Task: estimate the DFT-r2SCAN result for AuSbTe [#12].
Answer: DOS at the Fermi level 0.284 per eV per atom

Q: What does DFT-r2SCAN give for IrTh₂Ge₂ [#12]?
A: The DOS at the Fermi level is 0.513 per eV per atom.